compound	space group	system	method	computed smallest valence-to-conduction band gap at the same k-point [eV]	measured
tetragonal AlCuIn₄Se₈	P4̄2m, no. 111	-	HSE06	1.330	-
hexagonal AgF₂H	P6₃/mmc, no. 194	-	HISS	4.588	-
rhombohedral ordered Ga₀.₅Al₀.₅N	R3̄m, no. 166	pressure: 8 GPa	DD-RSH-CAM	5.199	-
orthorhombic CsF₇LaLu	Amm2, no. 38	-	DD-r2SCANH	11.49	-
anatase titanium(IV) oxide	I4₁/amd, no. 141	uniaxial strain ∥ [110]: +1%	DD-RSH-CAM	4.824	unstrained TiO2 (anatase, I41/amd): smallest direct gap 3.5 eV
orthorhombic AgBaS₂ScSe	Cmcm, no. 63	-	HSE06	2.096	-
hexagonal Ba₃BiN	P6₃/mmc, no. 194	at the lattice parameters of Ba₃NSb	HSE06	1.438	-
orthorhombic AsGeSe	Pnna, no. 52	uniaxial [010] strain of +2.25%, laterally clamped	LDA	1.448	-
monoclinic arsenic sulfoiodide	C2/m, no. 12	at the lattice parameters of SbSI	HSE06+D3(BJ)	1.937	-
Rb2Ca2SbBi	P4mm	-3% uniaxial strain along [100]	LDA	1.296	-
rhombohedral AlS₆ScZn₃	R3m, no. 160	-	HSE06+D3(BJ)	2.250	-
AlNbO4	Pnc2	-	LDA	3.291	-